Simulation summary

formula	space group	case	functional	remark	energy of substitution [eV]
NbTi3O8	Cm	F substituting for O (site 3 of 8), 1 in 24	SevenNet-0 (machine-learned potential)	-	0.36
LiNi2P2	I4/mmm, tetragonal	Mg replacing Li (MgLi), on 1 of 5 sublattice sites	DFT-PBEsol	-	0.12
Ge3Si5C6	P1	S substituting for C (site 6 of 6), 1 in 12	DFT (LDA)	doubtful: it includes the strain energy of another functional's geometry	1.57
BiPt2Se3	R-3m, rhombohedral	Sn replacing Bi (SnBi), on 1 of 4 sublattice sites	DFT (r2SCAN)	doubtful: it includes the strain energy of another functional's geometry	-0.16
kesterite Cu2Se4SnZn	-	Pt replacing Sn (PtSn), on 1 of 5 sublattice sites	DFT (LDA)	doubtful: it includes the strain energy of another functional's geometry	1.61
Ti3Ga	Pm-3n	Al substituting for Ga, 1 in 8	PET-OMat-S (machine-learned potential)	-	0.37
Hf2Mg2Pt3	R-3m, rhombohedral	Zr replacing Hf (ZrHf), on 1 of 8 sublattice sites	PET-OMat-S (machine-learned potential)	-	0.10
rocksalt CdO	-	Te replacing Cd (TeCd), on 1 of 16 sublattice sites	DFT-PBEsol	-	1.77
AlGeO5Y	Pbam, orthorhombic	Zn replacing Al (ZnAl), on 1 of 4 sublattice sites	r²SCAN+D3(BJ)	-	6.48
CoLa	R-3m, rhombohedral	Ni replacing Co (NiCo), on 1 of 14 sublattice sites	DFT (r2SCAN)	-	-0.63
Al7As5N2	Cm, monoclinic	Si replacing As (SiAs) (site 3 of 3), on 1 of 10 sublattice sites	DFT-PBEsol	doubtful: it relaxed to a cell whose proportions differ from the given one's by over 8%	1.65
Mn5Si3-type Si3Ti5	-	Bi replacing Ti (BiTi) (8-fold site), on 1 of 30 sublattice sites	PET-MAD-S 1.6 (machine-learned potential)	-	4.37
K2TiNbO6	P4mm	Mn substituting for Ti, 1 in 4	r²SCAN-L	doubtful: it includes the strain energy of another functional's geometry	3.93
gurimite (Ba3O8V2)	-	Ge replacing vanadium (Ge_V), on 1 of 8 sublattice sites	DFT (r2SCAN)	-	5.94
CrMo7	R-3m, rhombohedral	Cu replacing Cr (CuCr), on 1 of 4 sublattice sites	DFT (r2SCAN)	doubtful	0.54
P2W	C2/m, monoclinic	Ag replacing W (AgW), on 1 of 12 sublattice sites	WC	doubtful: it includes the strain energy of another functional's geometry	3.39
NTi2Zn MAX phase	-	P replacing N (PN), on 1 of 8 sublattice sites	SOGGA	doubtful: it includes the strain energy of another functional's geometry	3.70
Ag3SiTe4	I-42m	I substituting for Te, 1 in 16	PET-OMat-S (machine-learned potential)	-	-0.34
Ba2O6SrTa	P2_1/c, monoclinic	Na replacing Sr (NaSr), on 1 of 4 sublattice sites	hybrid DFT (HSE06)	doubtful: it includes the strain energy of another functional's geometry	5.08
In3PdPt12	P4/mmm, tetragonal	Cd replacing In (CdIn) (site 1 of 2), on 1 of 6 sublattice sites	DFT (r2SCAN)	-	0.76
B11 AuTi	-	Cu replacing Au (CuAu), on 1 of 16 sublattice sites	DFT (r2SCAN)	-	0.73
AuNNb3	R-3m, rhombohedral	In replacing Au (InAu), on 1 of 7 sublattice sites	PET-MAD-S 1.6 (machine-learned potential)	-	-0.08
CrGa2Ir	Fm-3m, cubic	Rh replacing Ir (RhIr), on 1 of 8 sublattice sites	DFT (r2SCAN)	-	-0.29
Ca2NbNi3As4	C222	Pb substituting for As (site 3 of 3), 1 in 12	hybrid DFT (HSE06)	-	2.08
Hg3SSe2	Cm	In substituting for Hg (next to 1 S and 3 Se), 1 in 18	DFT (r2SCAN)	-	-0.74
MoRu3Ti4	P4/mmm, tetragonal	Hf replacing Ti (HfTi) (next to 8 Ru), on 1 of 16 sublattice sites	DFT-PBEsol	-	0.21
Au4CaCd2	I4/mmm, tetragonal	Pd replacing Au (PdAu), on 1 of 16 sublattice sites	PET-OMat-S (machine-learned potential)	-	-0.11
BiO2Y2	I4/mmm, tetragonal	In replacing Bi (InBi), on 1 of 5 sublattice sites	DFT-PBEsol	-	1.19
Nb2TiMoC4	I-4m2	Fe substituting for Mo, 1 in 4	PET-OMat-S (machine-learned potential)	-	1.71
AsNiZn	F-43m, cubic	In replacing Zn (InZn), on 1 of 8 sublattice sites	DFT (LDA)	doubtful: it includes the strain energy of another functional's geometry	0.36
Ag2CuSbSe4	I-42m, tetragonal	Mg replacing Ag (MgAg), on 1 of 8 sublattice sites	PET-MAD-S 1.6 (machine-learned potential)	-	-2.24
AsCNTi3	P-3m1, trigonal	S replacing N (SN), on 1 of 8 sublattice sites	MACE-MPA-0 (machine-learned potential)	-	1.85